DFT results

* amorphous InGaZnO_x (In/Ga/Zn molar ratio 1/3/6), O atom (bonded to 1 Ga and 3 Zn; 3.36 Å from the defect) at an O vacancy holding one H (charge -1; as H on metal; the missing O was bonded to 2 Ga and 2 Zn; nearest metals Ga at 1.3 Å, Zn at 1.8 Å, Zn at 2.0 Å, Zn at 3.1 Å and Ga at 3.6 Å): HSE06 on r2SCAN geometries (remark: such values missed their lab check; a learned potential made the glass; metals trap two of the electrons, and in HSE06 such forms are almost never as stable as charge +1; includes a lasting rearrangement of the glass) NQCC C_Q for ¹⁷O 2.50 MHz